First-principles data

At the RPBE//rev-vdW-DF2 level, H transfer to the surface (SiH<sub>2</sub>Cl<sub>2</sub>* → SiHCl<sub>2</sub>* + H*) on the Si-terminated NbSi<sub>2</sub>(10-12) slab with a preadsorbed Br layer of 6.5 atoms nm⁻² (supercell area of 1.53 nm²) (remark: not checked against measurements; the surface itself rearranges; an adsorbed state may be short-lived) shows a reaction energy with each species adsorbed separately of 1.18 eV.